At the DFT-r2SCAN level, Y2CuPaO6 (R-3m) shows a formation energy of -3.42 eV/atom.
At the DFT-r2SCAN level, GdGa (Cmcm) shows a formation energy of -0.71 eV/atom.